DFT results

Task: estimate the PET-OMAD-S (machine-learned potential) result for SnGe in P63mc.
Answer: volume 28.5 Å³/atom